DFT results

With GGA-PBEsol, we obtain for Mg4ZnCdO6 (C2) an average volume per atom of 10.1 Å3/atom.
With r2SCAN+SOC, we obtain for SrCu2GeSb2 (P-3m1) (-1% biaxial strain in the (0001) plane) a DOS near EF (about ±0.2 eV) of 0.098 states/eV per atom, an elastic strain energy of 1.407 meV per atom and a mean biaxial stress (tension positive) of -1.015 GPa.
Calculations on IrO3 (R-3c) (+2% biaxial strain in the (11-20) plane) with GGA-PBEsol yield a DOS near EF (about ±0.2 eV) of 0.513 states/eV per atom, an elastic strain energy of 7.277 meV per atom and a mean biaxial stress (tension positive) of 5.595 GPa.
With DFT-LDA, we obtain for CsCdCoH6 (P312) (at 9 GPa) a CBM effective mass of 0.90 mₑ.
With r2SCAN+rVV10, we obtain for Co3Ga2SnGe (C2/c) (spins ferromagnetic) a DOS near EF (about ±0.4 eV) of 0.429 states/eV per atom, a spin polarization near the Fermi level of -8.91 % and a largest atomic spin magnetic moment of 0.895 Bohr magnetons.
Calculations on MgZnPI (Pmm2) with r²SCAN yield a CBM effective mass of 0.35 mₑ.
Calculations on GeSi8C (R3m) with GGA-PBEsol yield a compression modulus of 96 GPa.
Calculations on pseudobrookite-type Sc2TiO5 (+2.4% biaxial strain in the (001) plane) with MACE-MPA-0 (machine-learned potential) yield an average volume per atom of 13.3 Å3/atom.